DFT results

At the r²SCAN+D3(BJ) level, monoclinic ordered In0.6Ga0.4P0.4Sb0.6 [C2, No. 5] shows a conduction-band effective mass of 0.04 m₀.
According to LDA, rhombohedral Sc3C [R-3c, No. 167] has a D(E) averaged from about 0.2 eV below to about 0.2 eV above EF of 1.449 states/eV per atom.
At the HSE06 level, cubic ErMnIr4 [F-43m, No. 216] (remark: not the ground state) shows a D(E) averaged from about 0.2 eV below to about 0.2 eV above EF of 0.670 states/eV per atom, a degree of spin polarisation around EF of -7.69 % and a max. atomic spin moment ms of 4.543 Bohr magnetons.
At the r²SCAN+rVV10 level, HgZnS2 [Cm] shows a V/N of 22.2 Å3/atom.
At the r²SCAN-L level, monoclinic Rb2MgZn2Se4 [C2/m, No. 12] shows an enthalpy of formation of -1.14 eV atom⁻¹.
According to PBEsol, rhombohedral BaTiP2 [R-3m, No. 166] has a Debye temperature from elastic constants of 346.5 K.
At the PET-OMat-S (machine-learned potential) level, tetragonal BaEu4Cd [P4/mmm, No. 123] shows an enthalpy of formation of -0.11 eV atom⁻¹.
According to r²SCAN+D3(BJ), KZrPO5 [C2/c] (on the lattice of AgZrPO5) has a theoretical band gap Eg of 4.48 eV.
At the PBEsol level, tetragonal HfTi2Al4 [I4/mmm, No. 139] shows an elastic stiffness constant C33 of 198.6 GPa, an elastic stiffness constant C44 of 78.08 GPa, a Hill-averaged Poisson ratio of 0.239, a vL (polycrystal) of 6.348 km s⁻¹, a polycrystalline transverse sound velocity of 3.717 km s⁻¹ and a Debye temperature from elastic constants of 479.8 K.
According to PBEsol, trigonal BaRaPd2O6 [P3m1, No. 156] has a conduction-band effective mass of 1.51 m₀.
According to HSE06, orthorhombic TaNi3 [Fmmm, No. 69] has a theoretical band gap Eg of 0.00 eV.
At the PET-OMAD-S (machine-learned potential) level, monoclinic ordered Cd0.75Zn0.25O [Pm, No. 6] (+3.6% shear strain between [001] and [010]) (remark: without LO-TO splitting) shows an ω_max(Γ) of 496 cm⁻¹.
According to r2SCAN, rhombohedral InGaZnO4 [R3m, No. 160] (-1.5% uniaxial strain along [1-100]) has a cell parameter a of 3.279 angstrom, a lattice parameter c of 25.86 angstrom, a ρ of 6.424 g/cm³, an avg. NN distance rNN of 1.976 angstrom, a d_min(O–first shell) of 1.899 angstrom and a longest O–neighbour distance in the first coordination sphere of 2.194 angstrom. In experiments on InGaZnO4 (R-3m), the density is 6.1 g/cm³ (single crystal, epitaxial film, X-ray reflectivity).
According to rigid-ion Morse (force field), pseudobrookite-type Al2TiO5 (+2% uniaxial strain along [001]) (remark: doubtful: it relaxed to a cell whose proportions differ from the given one's by over 8%) has a V/N of 10.3 Å3/atom.
At the HSE12 level, monoclinic ordered AgInSe0.5S1.5 [C2, No. 5] (+0.5% biaxial strain in the (001) plane) shows a theoretical minimum direct energy gap of 1.726 eV, a strain energy Es of 0.257 meV atom⁻¹ and a mean in-plane stress σ∥ (positive = tensile) of 0.322 GPa.
At the r2SCAN level, tetragonal LiHg2BSe4 [I-4, No. 82] (+3% biaxial strain in the (001) plane, other dimensions held) shows a lowest optical-branch frequency at the BZ center (negative for an imaginary mode) of 27.99 cm⁻¹.